According to PBEsol, Na8Ti3SnO12 (space group C2) (remark: doubtful: the cell and its end members may not have kept one structure) has an energy of mixing from Na2TiO3 and Na2SnO3 in the C2/c structure of 15.17 meV/atom.